First-principles data

HfSe (P63/mmc, #194) by SOGGA11 → DOS within ~0.4 eV of E_F 0.345 states/eV per atom
AuCuSi2Sr (I-4m2, #119) by PET-OMAD-S (machine-learned potential) → lowest optical phonon frequency at Γ (imaginary shown as negative) 69.84 cm⁻¹
Pb5Se4Te (R-3m), at 8 GPa by PET-MAD-S 1.6 (machine-learned potential) → lowest optical phonon frequency at Γ (imaginary shown as negative) 39.02 cm⁻¹
AcLuTe3 (Cmcm) by PBEsol → enthalpy of formation -1.46 eV/atom
MoSSe3W (Pmn21, #31) by LDA → cell volume per atom 19.0 Å^3/atom
Na2Rb2SSe (P4mm, #99) by LDA (remark: doubtful: it includes the strain energy of another functional's geometry) → enthalpy of formation -0.86 eV/atom
As4Sn3Y (Pm-3m, #221) by r2SCAN → cell volume per atom 24.3 Å^3/atom
Ca2LaN2 (R-3m, #166) by rVV10 → elastic tensor component C33 70.22 GPa, elastic tensor component C44 2.96 GPa, Poisson's ratio from the Hill-averaged bulk and shear moduli 0.338
Ag3Pt (P63/mmc, #194) by PBEsol → elastic tensor component C33 248.3 GPa, elastic tensor component C44 36.68 GPa, Poisson's ratio from the Hill-averaged bulk and shear moduli 0.364, polycrystalline longitudinal elastic wave velocity v_l 3.999 km/s, transverse elastic wave velocity in the polycrystal 1.846 km/s, Debye temperature derived from elastic moduli 245.0 K
As2KRbZn2 (P-3m1, #164) by PBEsol → bulk elastic modulus 35 GPa
CdCu2GeSe3Te (Cm, #8), constrained to the MgCu2GeTeSe3 lattice by PBEsol → calculated band gap E_g 0.00 eV
Na3S2Se2Ta (Fmm2, #42) by r2SCANh → cell volume per atom 24.6 Å^3/atom